DFT results

A Cl atom (bonded to Ta; Cl-Ta 2.33 Å; one of 4 alike) of intact adsorbed TaCl5 on am-SiO2 with a surface OH concentration of 4.1 per nm² (coverage = 0.69/nm2) was studied in HSE06 ΔSCF on r2SCAN+rVV10 geometries (remark: not checked against measurements; one small patch, and a learned potential made the glass; the surface is metastable, as it has a lower form), where its EB(Cl 2p3/2) minus mean EB of the 5 Cl bonded to Ta in gaseous TaCl5 equals -1.45 eV.